| Compound | Space group | System | Functional | Remark | ⁹¹Zr quadrupole coupling constant C_Q [MHz] | ∫(ρ↑ − ρ↓) dV over the atom's Voronoi cell [electrons] |
|---|---|---|---|---|---|---|
| monoclinic ZrO2 | P21/c | N on O's site, charge +2, spin 1/2, on the O site with 3 Zr at a mean 2.09 Å, about C1 symmetry, nucleus: Zr with 6 O at 2.06 to 2.27 Å and 1 N at 2.26 Å, 2.26 Å from the atom with the most spin | PBEsol on HSE06 geometries | - | 20.6 | -0.003 |
| ordered Hf0.5Zr0.5O2 | Pc, No. 7 | defect pair of a C-for-O substitution and a H interstitial (C_O–H_i), polar orthorhombic phase, Hf and Zr in alternate (001) planes, charge 0, spin 1/2, on the O site with 2 Hf and 1 Zr at a mean 2.11 Å, about C1 symmetry, nucleus: Zr with 6 O at 2.05 to 2.29 Å and 1 C at 2.30 Å, 2.3 Å from the atom with the most spin | DD-PBE0 on HSE06 geometries | this charge is never the stable one | -20.6 | 0.047 |